- Sr2ZnWO6 [P21/c], -1.5% uniaxial strain along [010]: optB88-vdW (remark: doubtful) mean electron effective mass 2.03 m_e
- Zr2Ti3N5 [R-3m], at 1.5 GPa: DFT-PBEsol lattice constant a 3.076 Å, lattice constant c 37.57 Å, density 6.411 g/cm³, mean distance to the nearest neighbour 2.152 Å, shortest distance from Ti to its first shell of neighbours 2.131 Å, longest distance from Ti to its first shell of neighbours 2.132 Å